Calculated properties

| compound | system | method | remark | ⁷¹Ga quadrupolar coupling constant C_Q [MHz] | ηQ |
|---|---|---|---|---|---|
| InGaZnO₄ with an amorphous structure | Ga atom (bonded to 4 O at 1.81 to 1.85 Å), pristine, quenched model 6 | r²SCAN | such values missed their lab check; a learned potential made the glass | 8.2 | 0.81 |